Computed values

At the r2SCAN level, Zr6IrPd5 (Immm) shows an absorption cross section per unit volume of a small sphere in water from 400 to 700 nm of 24 μm²/μm³ and an absorption cross section per unit volume of a small sphere in water from 700 to 1350 nm of 4.5 μm²/μm³.

At the r2SCAN+rVV10 level, Rb3TlNp2Se6 (C2/m) shows a V/N of 32.3 Å³ per atom.